{"formula": "Ba2InNbO6", "sg": "Fm-3m", "xc": "r2SCAN", "mean on-site interatomic force constant (IFC) for Ba [N/m]": 97, "mean on-site interatomic force constant (IFC) for In [N/m]": 272, "mean on-site interatomic force constant (IFC) for Nb [N/m]": 451, "mean on-site interatomic force constant (IFC) for O [N/m]": 167}
{"formula": "NaAgZr2F11", "sg": "P-1, no. 2", "xc": "r2SCAN", "mean on-site interatomic force constant (IFC) for Na [N/m]": 47, "mean on-site interatomic force constant (IFC) for Ag [N/m]": 222, "mean on-site interatomic force constant (IFC) for Zr [N/m]": 454, "mean on-site interatomic force constant (IFC) for F [N/m]": 121}
{"formula": "Ba3YIrO6", "sg": "R-3c, no. 167", "xc": "r2SCAN", "mean on-site interatomic force constant (IFC) for Ba [N/m]": 109, "mean on-site interatomic force constant (IFC) for Y [N/m]": 271, "mean on-site interatomic force constant (IFC) for Ir [N/m]": 480, "mean on-site interatomic force constant (IFC) for O [N/m]": 144}
{"formula": "Tl3Ga9O2S13", "sg": "P-6, no. 174", "xc": "r2SCAN", "mean on-site interatomic force constant (IFC) for Tl [N/m]": 13, "mean on-site interatomic force constant (IFC) for Ga [N/m]": 210, "mean on-site interatomic force constant (IFC) for O [N/m]": 229, "mean on-site interatomic force constant (IFC) for S [N/m]": 145}
{"formula": "Ni2V2O7", "sg": "C2/m, no. 12", "xc": "r²SCAN+U", "mean on-site interatomic force constant (IFC) for Ni [N/m]": 144, "mean on-site interatomic force constant (IFC) for V [N/m]": 676, "mean on-site interatomic force constant (IFC) for O [N/m]": 237}
{"formula": "ZrAu3", "sg": "Pmmn", "xc": "r2SCAN", "mean on-site interatomic force constant (IFC) for Zr [N/m]": 127, "mean on-site interatomic force constant (IFC) for Au [N/m]": 103}
{"formula": "mückeite (BiCuNiS3)", "xc": "r2SCAN", "mean on-site interatomic force constant (IFC) for Bi [N/m]": 101, "mean on-site interatomic force constant (IFC) for Cu [N/m]": 76, "mean on-site interatomic force constant (IFC) for Ni [N/m]": 167, "mean on-site interatomic force constant (IFC) for S [N/m]": 149}
{"formula": "Pb2NdAl3O8", "sg": "Pn-3m, no. 224", "xc": "r2SCAN", "mean on-site interatomic force constant (IFC) for Pb [N/m]": 123, "mean on-site interatomic force constant (IFC) for Nd [N/m]": 181, "mean on-site interatomic force constant (IFC) for Al [N/m]": 480, "mean on-site interatomic force constant (IFC) for O [N/m]": 244}
{"formula": "YNi2B2C", "sg": "I4/mmm, no. 139", "xc": "r2SCAN", "mean on-site interatomic force constant (IFC) for Y [N/m]": 153, "mean on-site interatomic force constant (IFC) for Ni [N/m]": 189, "mean on-site interatomic force constant (IFC) for B [N/m]": 224, "mean on-site interatomic force constant (IFC) for C [N/m]": 359}
{"formula": "La2MgZnS5", "sg": "Cmc21, no. 36", "xc": "r2SCAN", "mean on-site interatomic force constant (IFC) for La [N/m]": 115, "mean on-site interatomic force constant (IFC) for Mg [N/m]": 72, "mean on-site interatomic force constant (IFC) for Zn [N/m]": 112, "mean on-site interatomic force constant (IFC) for S [N/m]": 106}
{"formula": "RbMnBr3", "sg": "P63cm, no. 185", "xc": "r²SCAN+U+rVV10", "mean on-site interatomic force constant (IFC) for Rb [N/m]": 15, "mean on-site interatomic force constant (IFC) for Mn [N/m]": 79, "mean on-site interatomic force constant (IFC) for Br [N/m]": 53}
{"formula": "Sr5Ge2N6", "sg": "C2/c, no. 15", "xc": "r2SCAN", "mean on-site interatomic force constant (IFC) for Sr [N/m]": 108, "mean on-site interatomic force constant (IFC) for Ge [N/m]": 397, "mean on-site interatomic force constant (IFC) for N [N/m]": 179}
{"formula": "2H-MoSeS", "sg": "P63mc, no. 186", "xc": "r²SCAN+rVV10", "mean on-site interatomic force constant (IFC) for Mo [N/m]": 383, "mean on-site interatomic force constant (IFC) for Se [N/m]": 196, "mean on-site interatomic force constant (IFC) for S [N/m]": 199}
{"formula": "CuZnW2O8", "sg": "P1", "xc": "r2SCAN", "mean on-site interatomic force constant (IFC) for Cu [N/m]": 170, "mean on-site interatomic force constant (IFC) for Zn [N/m]": 132, "mean on-site interatomic force constant (IFC) for W [N/m]": 732, "mean on-site interatomic force constant (IFC) for O [N/m]": 259}
{"formula": "IrSbTe", "sg": "P213", "xc": "r2SCAN", "mean on-site interatomic force constant (IFC) for Ir [N/m]": 244, "mean on-site interatomic force constant (IFC) for Sb [N/m]": 205, "mean on-site interatomic force constant (IFC) for Te [N/m]": 198}
{"formula": "Tm2O2S", "sg": "P-3m1", "xc": "r2SCAN", "mean on-site interatomic force constant (IFC) for Tm [N/m]": 233, "mean on-site interatomic force constant (IFC) for O [N/m]": 190, "mean on-site interatomic force constant (IFC) for S [N/m]": 127}